Computed values

amorphous phase of In-Ga-Zn-O with 1:2:1 cation stoichiometry, In atom (bonded to 4 O and 1 H; to 5 O without the defect; 1.91 Å from the defect) at an O vacancy holding two H (charge 0; as two H on metals; the missing O was bonded to 1 In, 2 Ga and 1 Zn; nearest metals Ga at 1.8 Å, Ga at 2.1 Å, In at 2.1 Å, Zn at 2.6 Å and Zn at 3.6 Å)
functional: r²SCAN
remark: such values missed their lab check, which had only other elements; a learned potential made the glass
quadrupole coupling constant C_Q of ¹¹⁵In: 359 MHz
η (EFG): 0.53